Q: What does HSE06-D3(BJ)//r2SCAN+rVV10 give for the reaction Ru(chd)(CO)3 → Ru(chd)(CO)2* + CO (Ru(chd)(CO)3 = tricarbonyl(1,3-cyclohexadiene)ruthenium) on amorphous Al2O3 with 7.2 OH per nm² (1.11 nm² cell) (remark: r2SCAN+rVV10 missed its lab check on barriers; one patch of a glass that a learned potential made; other bonds change too; the slab has a lower form)?
A: The activation barrier (from the adsorbed state) is 1.60 eV and the transition-state energy (relative to the separated reactants) is 0.61 eV.

Task: estimate the optB88-vdW//r2SCAN+rVV10 result for the reaction Mo(NtBu)2(NMe2)2 → C12H29MoN4* + H* (by C-H scission; Mo(NtBu)2(NMe2)2 = bis(tert-butylimido)bis(dimethylamido)molybdenum) on clean (110) surface of molybdenum (1.54 nm² of surface per supercell) (remark: r2SCAN+rVV10 missed its lab check on barriers; a lower path may exist).
Answer: activation barrier (from the adsorbed state) 0.82 eV and transition-state energy (relative to the separated reactants) -3.83 eV